Calculated properties

Al<sub>Si</sub>–N<sub>O</sub> in alpha-quartz silica [P3<sub>2</sub>21] (most stable geometry for each charge state) was studied in DFT-r2SCAN (remark: depends on the cell's size; its two charges lie on unlike sites or axes; not checked against measurements), where its pressure coefficient of the transition level's height above the valence band (+1/0) equals 102 meV/GPa and its pressure coefficient of the transition level's depth below the conduction band (+1/0) equals -9 meV/GPa.
The removal of one surface atom as GeF4(g) on germanium (100)-(2×1) with a single hydrogen on each dimer atom, after 4.7 H per nm² are replaced by fluorine (1.28 nm² supercell) was studied in rev-vdW-DF2//r²SCAN+rVV10 (remark: not checked against measurements; an upper bound), where its removal energy (at the easiest site found, with any ligands taken from the surface) equals 3.04 eV.
Within DFT-PBEsol, isolated W(ads) at step B (triangular microfacet) of Pd(111) (remark: the same calculation in r2SCAN+rVV10 missed its lab check on barriers; the adatom is metastable, as it's lower once it enters or rearranges the surface; it may sink or react before it hops; the program warned about an electronic state) is found to have a hopping barrier along the step's foot of 0.323 eV.
Within r²SCAN with HSE06 band edges, the Fe<sub>i</sub> defect in polar orthorhombic zirconia (under the most favourable growth conditions for the dopant, Δμ_Fe = 0 eV relative to the elemental phase) (remark: a lower state may be missing; not checked against measurements) is found to have a formation energy with Fermi level at valence band top (charge +4) of -6.00 eV, a formation energy with Fermi level at valence band top (charge +3) of -4.85 eV, a formation energy with Fermi level at valence band top (charge +2) of -2.71 eV, a formation energy with Fermi level at valence band top (charge +1) of 0.16 eV, a formation energy with Fermi level at valence band top (charge 0) of 4.21 eV and a formation energy with Fermi level at valence band top (charge -1) of 8.39 eV.
Within G0W0@ωB97X-D3(BJ)//ωB97X-D3(BJ), gaseous Mo(dmae) (name: (2-dimethylaminoethoxo)molybdenum) (remark: not checked against measurements) is found to have a binding energy of occupied level 7 (counted from the highest, with levels of like energy grouped) of 10.1 eV, a binding energy of occupied level 8 (counted from the highest, with levels of like energy grouped) of 10.4 eV, a binding energy of occupied level 9 (counted from the highest, with levels of like energy grouped) of 10.6 eV, a binding energy of occupied level 10 (counted from the highest, with levels of like energy grouped) of 13.1 eV, a binding energy of occupied level 11 (counted from the highest, with levels of like energy grouped) of 13.3 eV and a binding energy of occupied level 12 (counted from the highest, with levels of like energy grouped) of 13.9 eV.
Within DFT-PBEsol, a single Fe adatom at a close-packed step of V(110) (remark: the adatom is metastable, as it's lower once it enters or rearranges the surface; functionals disagree on its spin) is found to have an energy at the step's foot relative to the terrace of -0.705 eV.
Within optB88-vdW//rev-vdW-DF2, the reaction Ru(tmm)(CO)3* → Ru(CO)3* + tmm* on Ru(0001) precovered with 7.5 CO per nm² (1.59 nm² cell, tmm: trimethylenemethane) (remark: the same calculation in rev-vdW-DF2 missed its lab check on clean surfaces' barriers; a lower path may have been missed; only an estimate, as no saddle converged) is found to have an activation barrier from the adsorbed reactant of 1.08 eV and an energy of the transition state relative to the gas-phase reactant of -1.25 eV.
Within DFT-PBEsol, a Mg monomer on bare AlN(10-10) (remark: the same calculation in r2SCAN+rVV10 missed its lab check on barriers) is found to have a hopping diffusion barrier in the easiest direction of 0.122 eV and a hopping diffusion barrier in the second easiest direction of 0.867 eV.
Within r²SCAN+rVV10, the reaction Te(C2H5)2(g) → TeC2H5* + C2H5* (dissociative adsorption; TeC2H5 goes to the In atom and C2H5 to the P atom) at two bonded surface atoms (bare In and bare P) on clean InP(110) (1.47 nm² cell) is found to have a Te-In distance at the transition state (a bond that the reaction forms) of 2.91 Å, a C-P distance at the transition state (a bond that the reaction forms) of 2.56 Å, a Te-C distance at the transition state (a bond that the reaction breaks) of 2.95 Å and a lower bound on the transition state's imaginary frequency of 317 cm-1.
Within r²SCAN on HSE06 geometries, Ge<sub>C</sub>–v<sub>C</sub> in carbon (C) [Fd-3m] (charge -1, spin 1/2, about C2h symmetry, nucleus: C with 4 C at 1.53 to 1.56 Å, 1.53 Å from the atom with the most spin, mean of 4 alike) (remark: in a test radical the isotropic part was over 25% off the all-electron value) is found to have an isotropic ¹³C hyperfine coupling a of -6.94 MHz and an axial ¹³C hyperfine coupling b (A∥ = a + 2b) of 0.53 MHz.
Within PBEsol on r²SCAN+rVV10 geometries, a (111) SrZrO<sub>3</sub>/BaZrO<sub>3</sub> perovskite SL (period of 2 + 2 cation planes, relaxed to zero stress, P-1, pseudocubic frame with a ≤ b ≤ c) (remark: not checked against measurements) is found to have a mean Born effective charge of Zr along a of 6.03 e, a mean Born effective charge of Zr along b of 6.01 e, a mean Born effective charge of Zr along c of 6.01 e, a mean Born effective charge of O along a of -2.86 e, a mean Born effective charge of O along b of -2.88 e and a mean Born effective charge of O along c of -2.89 e.
the reaction Co(acac)3* → Co(CH3C(O)CHC(CH2)O)(acac)2* + H* on Co/Si-terminated CoSi(100) precovered with 3.8 I per nm² (1.56 nm² cell, acac: acetylacetonate) was studied in r²SCAN+rVV10//rev-vdW-DF2 (remark: the same calculation in rev-vdW-DF2 missed its lab check on clean surfaces' barriers; the search may have missed a lower arrangement of the layer; any barrier to entering the layer is left out; the slab's lower magnetic state isn't used), where its energy of the transition state relative to the gas-phase reactant equals -0.49 eV.
Within r²SCAN+rVV10 on r²SCAN geometries, cleavage fracture on a (111) plane decorated with Si_Ir substitutional defects in iridium (Ir) [Fm-3m] (3.91 Si atoms/nm² (1 per 4 primitive surface cells), charge-neutral supercell, cleaved between atomic layers 2.22 Å apart) (remark: not checked against measurements) is found to have a change in the rigid work of separation per Si atom (from the pure crystal's) of -0.59 eV, a peak traction (in rigid separation, estimated at r2SCAN's peak opening) of 41.7 GPa and a relative change in the peak traction (from the pure crystal's, estimated at r2SCAN's peak opening) of -7.6 %.
An O atom (neighbours Ga at 1.84 Å (which has 4 O), Ga at 2.00 Å (5 O), Zn at 2.05 Å (4 O), Zn at 2.18 Å (5 O)) in In-Ga-Zn oxide (amorphous, 3:2:1 metal atomic ratio) (sample 7, generated by quenching, no defect introduced) was studied in DFT-r2SCAN (remark: not checked against measurements; a learned potential made the glass), where its initial-state O 1s binding-energy shift (relative to its element's mean in the defect-free film) equals -0.07 eV.
Within HISS, interstitial-type Ga defect near the boundary of non-crystalline Al<sub>2</sub>O<sub>3</sub> on non-crystalline InGaZn<sub>4</sub>O<sub>7</sub> (4.6 Å into the amorphous Al2O3 from interface 2, bonded to 4 O at charge +3, bonded to 1 O at charge +1, Fermi level at the VBM of amorphous InGaZn4O7, against α-Ga) (remark: one site in one model; a hybrid's energy for a metal is a doubtful reference; not checked against measurements) is found to have a formation energy (charge +2) of -4.44 eV and a formation energy (charge +1) of -1.44 eV.
Within ωB97M-V/SMD//B3LYP-D4, In-As bond oxidation in an aqueous medium with H<sub>2</sub>O<sub>2</sub> as the oxidizing agent (InAs represented by an In(OH)<sub>2</sub>(H<sub>2</sub>O)-AsH<sub>2</sub> cluster) (multistep oxidation in 1 M etchant with 2 extra explicit solvent waters) (remark: this method missed its lab check; the change with temperature is unreliable; probably too high, as this functional overestimates saddles with a long O-O bond; the metal has fewer neighbors than in many solids, so may react far more easily than its film; the metal may hold too few waters; ωB97M-V's barriers on metals are below measured ones) is found to have a Gibbs energy barrier at 80 °C (largest rise from the reactants or any minimum reached first) of 126.1 kJ/mol and a log10 of the Eyring rate per bond in s⁻¹ (80 °C, 1 mol/L of etchant) of -5.8.
the AlCl(a) → Al(a) + Cl(a) dissociation step on the Rh(100) facet was studied in RPBE//rev-vdW-DF2, where its activation barrier from the adsorbed reactant equals 1.04 eV and its energy of the transition state relative to the gas-phase reactant equals -2.27 eV.
LiRh<sub>3</sub> [Imm2] was studied in DFT-PBEsol (remark: not checked against measurements), where its electron-phonon coupling constant λ equals 0.394, its transport electron-phonon coupling constant λ_tr (along a) equals 0.446, its transport electron-phonon coupling constant λ_tr (along b) equals 0.410, its transport electron-phonon coupling constant λ_tr (along c) equals 0.412 and its logarithmic average phonon energy ω_log equals 19.6 meV.
A surface Pt atom (bonded to 9 Pt, and to B of the adsorbate; 0.1 Å above the adsorbate-free surface's top heavy atom; one of 2 alike) beside the adsorbed product of the step BCl3 → BCl2* + Cl* on clean Pt(111) (adsorption density 0.94 nm⁻²) was studied in RPBE ΔSCF on r²SCAN+rVV10 geometries (remark: its lab check passed, but had no case like this; the program warned about the relaxation's electronic state; the product may have lower forms), where its core-level Pt 4f7/2 binding energy (from the Fermi level, calibrated to one measured line) equals 71.21 eV and its core-level Pt 4f7/2 binding-energy shift (relative to the substrate's own line) equals 0.15 eV.
An O atom (bonded to 1 In and 2 Ga; 2.75 Å from the defect) at an O vacancy (charge +2; the missing O was bonded to 1 In, 1 Ga and 2 Zn; nearest metals Zn at 1.9 Å, Ga at 2.0 Å, Zn at 2.4 Å, In at 2.5 Å and Ga at 3.2 Å) in InGaZnO<sub>4</sub> in the amorphous phase was studied in DFT-r2SCAN (remark: not checked against measurements; a learned potential made the glass; without the cell's charged background, about 0.2 eV higher per unit of positive charge; with the core hole its sign may differ), where its initial-state O 1s binding-energy shift (relative to its element's mean in the defect-free film) equals 0.02 eV and its initial-state O 1s binding-energy shift (relative to the same atom without the defect) equals 0.14 eV.
the coherent Ir(111)/Ru(0001) interface doped with Ag (A = 0.77 nm² per solute, coincidence lattice of 1:1 surface meshes, azimuthal rotation 0°, Ru strained by 0.5% and 0.5%) was studied in DFT-r2SCAN (remark: not checked against measurements; an idealized interface, with no sites tried inside the Ru; the conductor would break within itself first), where its free-surface segregation energy from a substitutional site in bulk Ir (negative if bound) (solute on the Ir fracture surface) equals -1.44 eV.
A surface Hf atom (bonded to 4 O, and to 2 Cl of the adsorbate; 0.5 Å below the adsorbate-free surface's top heavy atom) beside intact adsorbed Cl2 on bare, unpassivated (001) surface of the monoclinic polymorph of HfO<sub>2</sub> (adsorption density 0.95 nm⁻²) was studied in PBEsol ΔSCF on r²SCAN+rVV10 geometries (remark: its lab check passed, but had no case like this; the surface is metastable, as it has a lower form; partly dissociated, with a bond stretched by over 18%; at best metastable, as a reacted form is lower; a bond of the surface opens; less sure for a transition metal in a compound), where its core-level Hf 4f7/2 binding-energy shift (relative to the substrate's own line) equals 0.18 eV.
An O atom (bonded to 4 In; 3.26 Å from the defect) at interstitial H (charge -1; as a hydroxyl; nearest metals In at 2.6 Å, In at 2.8 Å, In at 2.8 Å, In at 2.8 Å and In at 2.8 Å) in amorphous In-Zn oxide (In:Zn = 5:1) was studied in DFT-r2SCAN (remark: not checked against measurements; a learned potential made the glass; it may ionize in a larger cell; metals trap two of the electrons, and in HSE06 such forms are almost never as stable as charge +1; includes a lasting rearrangement of the glass; without the cell's charged background, about 0.2 eV higher per unit of positive charge; with the core hole its sign may differ), where its initial-state O 1s binding-energy shift (relative to its element's mean in the defect-free film) equals 0.37 eV and its initial-state O 1s binding-energy shift (relative to the same atom without the defect) equals 0.12 eV.
Within rev-vdW-DF2, the transfer of one hydrogen atom from (CH3)2NNH2* to the surface, leaving CH3N(CH2)NH2*, on Mo(110) initially covered with 2.3 EtCp groups/nm² (slab cell with a surface area of 1.75 nm²) (remark: this method missed its lab check on clean surfaces' barriers; the clean surface's cell may differ in width) is found to have an energy of the transition state less that on the clean surface, both relative to the gas of 1.16 eV.
An O atom (bonded to 1 In and 4 Zn; 3.49 Å from the defect) at interstitial H (charge +1; as a hydroxyl; nearest metals Zn at 2.3 Å, Zn at 2.4 Å, Zn at 2.6 Å, Zn at 2.6 Å and Zn at 2.6 Å) in amorphous indium zinc oxide with an atomic In:Zn ratio of 1:2 was studied in LAK on r²SCAN geometries (remark: such values missed their lab check; a learned potential made the glass), where its quadrupole coupling C_Q of ¹⁷O equals -1.47 MHz.
Within r²SCAN on r²SCAN+rVV10 geometries, a surface O atom (bonded to H and 2 Al, and to Al of the adsorbate; 0.1 Å above the adsorbate-free surface's top heavy atom) beside the adsorbed product of the step (O)2AlMe* + H2O → (O)2Al(OH)* + CH4 (earlier: AlMe3 monomer binds at O-H and loses Me as CH4, then the grafted group loses Me as CH4 to another O-H) on hydroxylated α-Al2O3(0001), with 15.3 bridging OH per nm² (coverage 0.73 per nm²) (remark: the product may have lower forms) is found to have a Bader charge of O (ground state) of -1.50 e and a Bader charge of O (with the core hole, counting its charge) of -0.97 e.
Si<sub>Ge</sub>–v<sub>O</sub> in argutite (germanium dioxide) (charge +1, spin 1/2, about C2v symmetry, nucleus: O with 3 Ge at 1.88 to 1.90 Å, 1.9 Å from the atom with the most spin, mean of 4 alike) was studied in r²SCAN on HSE06 geometries (remark: this charge is never the stable one), where its quadrupole coupling eQVzz/h of ¹⁷O equals 7.85 MHz and its net spin on the atom (in its Voronoi cell) equals 0.040 electrons.
a Ga dangling bond (backed by two As and one O) with added OH near the interface of Al2O3 on Ga-terminated GaAs(001) (0.5 Å deep in GaAs, measured from interface 2, its cation-terminated (001) bottom face adjoining Al<sub>2</sub>O<sub>3</sub>) was studied in HISS (remark: one site in one model; shallow levels aren't counted; a lower structure may be missing), where its stable charge across the gap of GaAs equals 0.00 e.
Within ωB97M-V/SMD//B3LYP-D4, In-P bond oxidation in an aqueous medium with Br<sub>2</sub> as the oxidizing agent (InP represented by an In(OH)<sub>2</sub>(H<sub>2</sub>O)-PH<sub>2</sub> cluster) (multistep oxidation in 1 M etchant with 3 extra explicit solvent waters) (remark: this method missed its lab check; includes the metal's uptake of water; the metal may hold too few waters) is found to have an electronic energy of the reactant complex relative to the separated reactants of -64.7 kJ/mol, an electronic energy of the first intermediate relative to the separated reactants (with the bond whole and no new group other than water on the metal after the oxidant has split) of -241.1 kJ/mol, an electronic energy of the second intermediate relative to the separated reactants (with the bond whole and no new group other than water on the metal after the oxidant has split) of -255.2 kJ/mol, an electronic energy of the third transition state relative to the separated reactants (In-P breaks) of -247.7 kJ/mol and an electronic energy of the product complex relative to the separated reactants of -377.6 kJ/mol.
Within LAK with a full core hole on r²SCAN geometries, an O atom (neighbours Ga at 1.84 Å (which has 4 O), Ga at 1.87 Å (4 O), Zn at 2.06 Å (2 O); 3.32 Å from the defect) at an O vacancy (charge 0; the missing O was bonded to 2 Ga and 2 Zn; nearest metals Zn at 1.6 Å, Zn at 1.6 Å, Ga at 1.9 Å, Ga at 2.5 Å and Ga at 3.5 Å) in amorphous gallium zinc oxide with an atomic Ga:Zn ratio of 2:1 (1 eV broadening applied, energy calibrant: measured ZnO peak) (remark: such values missed their lab check; a learned potential made the glass) is found to have an onset of the O K-edge absorption (where the cross-section reaches 0.25 Mb) of 532.32 eV, a centroid of the O K-edge absorption (over 528 to 548 eV) of 538.51 eV, a peak energy of the O K-edge absorption (1st of 3 peaks) of 533.7 eV, a peak energy of the O K-edge absorption (2nd of 3 peaks) of 537.0 eV and a peak energy of the O K-edge absorption (3rd of 3 peaks) of 544.7 eV.
Within DFT-HSE06, an interstitial O atom near the interface of Al<sub>2</sub>O<sub>3</sub> with Al<sub>0.25</sub>Ga<sub>0.75</sub>N(0001) (5.9 Å into the Al0.25Ga0.75N from interface 1, the Ga face, (0001), of Al0.25Ga0.75N against Al2O3, bonded to 1 Al + 3 Ga at charge +2, bonded to 1 Al + 2 Ga at charge -2) (remark: one site in one model; its depth differs with its charge) is found to have a net spin moment (charge state -2) of 0.00 μB, a length of the O atom's shortest bond, to Al (charge state -2) of 1.771 Å and an intrinsic atomic orbital (IAO) charge of the O atom (charge state -2) of -0.89 e.
Within DFT-r2SCAN, an O atom (bonded to 3 In and 1 Ga at 1.94 to 2.27 Å) in amorphous indium gallium oxide with an atomic In:Ga ratio of 2:1 (sample 3, generated by quenching, no defect introduced) (remark: such values missed their lab check; a learned potential made the glass; the sign means little, as η is near 1) is found to have a quadrupole coupling C_Q of ¹⁷O of 2.01 MHz and a field-gradient asymmetry η of 0.94.